First-principles data

When BN (c-BN, diamond-like, F-43m) is measured, the density is 3.43 g/cm³. When BN (phase not stated) is measured, the cohesive energy is 6.68 eV per atom (tetrahedrally bonded form). r2SCAN predicts that BN (boron nitride) in P6̄m2 has a calculated density of 2.22 g/cm³, an E_compound − E_competing phases of -1220 meV per atom and an energy of cohesion of 6.87 eV/atom.

r2SCAN+rVV10 predicts that LaAsSe in Pnma has a calculated density of 6.30 g/cm³, an E_compound − E_competing phases of -77 meV per atom and an energy of cohesion of 5.14 eV/atom.

r2SCAN predicts that NaMoO₃ in P1̄ has a calculated density of 4.40 g/cm³, an E_compound − E_competing phases of 104 meV per atom and an energy of cohesion of 5.13 eV/atom.

r2SCAN gives Hf₂ReAl in Fm3̄m a calculated density of 13.14 g/cm³, an E_compound − E_competing phases of 74 meV per atom, an energy of cohesion of 6.37 eV/atom and an electronic density of states at the Fermi level N(E_F) of 0.33 per eV per atom.

As measured, Be2SiO4 (R-3) has a density of 2.96 g/cm³ (phenacite, 298 K, X-ray diffraction). r2SCAN predicts that Be2SiO4 in R-3 has a calculated density of 2.97 g/cm³, an E_compound − E_competing phases of -15 meV per atom and an energy of cohesion of 6.39 eV/atom.

r2SCAN gives YScN₂ in R3̄m a calculated density of 5.17 g/cm³, an E_compound − E_competing phases of 59 meV per atom and an energy of cohesion of 6.44 eV/atom.

r2SCAN predicts that MgAg₂Sb in I4/mmm has a calculated density of 7.51 g/cm³, an E_compound − E_competing phases of 138 meV per atom, an energy of cohesion of 2.58 eV/atom and an electronic density of states at the Fermi level N(E_F) of 0.26 per eV per atom.

r2SCAN gives LiMgTa2HO4 in P-6c2 a calculated density of 7.94 g/cm³, an E_compound − E_competing phases of 123 meV per atom and an energy of cohesion of 5.88 eV/atom.